hybrid DFT (HSE06) predicts that Ru substituting for Ti (RuTi) in ordered PbZr₀.₅Ti₀.₅O₃ (R3m) has a nearest-neighbour distance dNN of Ru (neighbour: O), charge +3 of 1.77 Å, a displacement of Ru from the lattice site in charge state +3 of 0.14 Å, a nearest-neighbour distance dNN of Ru (neighbour: O), charge +2 of 1.82 Å, a displacement of Ru from the lattice site in charge state +2 of 0.11 Å, a nearest-neighbour distance dNN of Ru (neighbour: O), charge +1 of 1.90 Å and a displacement of Ru from the lattice site in charge state +1 of 0.11 Å.
DD-RSH-CAM gives Ru substituting for Sr (RuSr) in cubic strontium titanate a nearest-neighbour distance dNN of Ru (neighbour: O), charge +1 of 1.90 Å, a displacement of Ru from the lattice site in charge state +1 of 1.04 Å, a nearest-neighbour distance dNN of Ru (neighbour: O), charge 0 of 1.98 Å, a displacement of Ru from the lattice site in charge state 0 of 1.08 Å, a nearest-neighbour distance dNN of Ru (neighbour: O), charge -1 of 2.04 Å and a displacement of Ru from the lattice site in charge state -1 of 1.57 Å.